{"formula": "RbMgH2F", "sg": "P4/mmm", "case": "+0.75% [110] uniaxial strain", "xc": "r2SCAN", "volume [Å³/atom]": 14}
{"formula": "Na2HgSe2", "sg": "I4/mmm", "case": "biaxially strained by -1.6% in the (001) plane", "xc": "PET-OMat-S (machine-learned potential)", "volume [Å³/atom]": 30}
{"formula": "Si3C", "sg": "P3m1", "case": "under an applied pressure of 10 GPa", "xc": "r2SCAN", "volume [Å³/atom]": 14}
{"formula": "Mg2CdZnO4", "sg": "R3m", "xc": "PBEsol+D3(BJ)", "volume [Å³/atom]": 10}